Simulation summary

| crystal | case | functional | remark | result |
|---|---|---|---|---|
| α-cristobalite SiO2(101) surface with 4.9 single silanol groups/nm² | reaction O-H* + SiI4 → O-SiI3* + HI (first ligand exchange), lateral cell size 1.63 nm² | rev-vdW-DF2//r2SCAN+rVV10 | not checked against measurements | reactant Ead (negative for exothermic adsorption) -0.60 eV; E(separated products) − E(separated reactants) -0.37 eV; final-state energy with the by-product desorbed, referenced to the isolated reactants (best site found) -0.59 eV; ΔE (separated reactants → adsorbed products, before desorption) -0.78 eV; E_des of the gas-phase product 0.41 eV |
| fivefold site of GaF3(01-12) | ligand transfer F* + BCl3 → Cl* + BFCl2, which hands Cl to a top Ga atom (originally bonded to 5 F; already with 2 Cl in place of as many F), A = 2.01 nm² per surface cell | r2SCAN+rVV10 | not checked against measurements | binding energy of the reactant on the surface before reaction (negative if bound) -1.23 eV |
| bare GaP(110) | etch step *GaCl + HCl(g) → *GaCl-Cl + H (on 1 P), where Cl is shared with Ga (HCl splitting its H-Cl bond; once the site has reacted with 1 HCl), 1.25 nm² cell | ωB97M-V//r2SCAN+rVV10 | not checked against measurements | binding energy of the reactant on the surface before reaction (negative if bound) -0.64 eV; reaction energy from the separated reactants to the product -0.55 eV |
| Ge(111), with one H on each top Ge atom | etch step (*Ge)Si(OH)3 + H2O(g) → *GeH + Si(OH)4(g) (H2O breaking the last Si-Ge back bond), 1.25 nm² cell | HSE06-D3(BJ)//r2SCAN+rVV10 with a ωB97M-V cluster correction | not checked against measurements | initial-state adsorption energy Ead (negative for binding) -0.46 eV; E(separated products) − E(separated reactants) -0.67 eV; energy of the adsorbed products relative to the separated reactants -0.89 eV; desorption energy E_des of the volatile product 0.22 eV |
| Si(100)-(2×1) with a monolayer of hydrogen (one H on every dimerized Si) | reaction Si-H* + SiH3(NMe2) → Si-SiH3* + HNMe2 (ligand exchange on a hydrogen-ended surface), lateral cell size 1.18 nm² | HSE06-D3(BJ)//r2SCAN+rVV10 | not checked against measurements | reactant Ead (negative for exothermic adsorption) -0.49 eV; E(separated products) − E(separated reactants) -0.09 eV; ΔE (separated reactants → adsorbed products, before desorption) -0.38 eV; E_des of the gas-phase product 0.29 eV |
| (0001) surface of β-Si3N4 terminated by NH2 (6.0 nm⁻²) and NH (6.0 nm⁻²) | etch step (*N)GeF3 + HF(g) → *NH + GeF4(g) (HF breaking the last Ge-N back bond; once the site has reacted with 2 HF; Ge in place of the reacting Si atom; the site also has a dative bond to *NH; the site also has a dative bond to *NH2), 1.50 nm² slab model | HSE06-D3(BJ)//r2SCAN+rVV10 | not checked against measurements; the reference surface relaxed to a lower form | initial-state adsorption energy Ead (negative for binding) -0.64 eV |
| bare m-HfO2(-111) surface | ligand transfer O* + CH3COCl → O-CO(CH3)* + Cl*, which hands Cl to a top Hf atom (originally bonded to 6 O), A = 1.31 nm² per surface cell | RPBE//r2SCAN+rVV10 | not checked against measurements | binding energy of the reactant on the surface before reaction (negative if bound) 0.11 eV; reaction energy from the separated reactants to the product -1.38 eV |
| pristine Ni(111) surface | reaction H2 → H* + H* (dissociative adsorption), lateral cell area of 0.83 nm² | rev-vdW-DF2//r2SCAN+rVV10 | not checked against measurements | pre-reaction adsorption energy, negative when bound -0.24 eV; reaction energy relative to the separated reactants -1.06 eV |